Simulation summary

According to DFT (r2SCAN), a Ga atom (bonded to 4 O; 3.85 Å from the defect) at an O vacancy holding two H (charge +2; as one H on metal and a hydroxyl; the missing O was bonded to 1 In, 1 Ga and 1 Zn; nearest metals Zn at 1.9 Å, Ga at 2.0 Å, In at 2.5 Å, Ga at 2.7 Å and Ga at 3.1 Å) in amorphous InGaZnO4 (remark: not checked against measurements; a learned potential made the glass; without the cell's charged background, about 0.2 eV higher per unit of positive charge; with the core hole its sign may differ) has an initial-state Ga 1s binding-energy shift (relative to its element's mean in the defect-free film) of -0.11 eV and an initial-state Ga 1s binding-energy shift (relative to the same atom without the defect) of -0.17 eV.